compound; system; theory; remark; segregation energy from a substitutional site in bulk Ru (negative if bound) [eV]
Ti at the (10-12)[1-210] symmetric tilt grain boundary in hcp Ru; substituting on the most compressed Ru site, one solute atom per 0.69 nm²; r2SCAN meta-GGA; this method missed its lab check; -0.23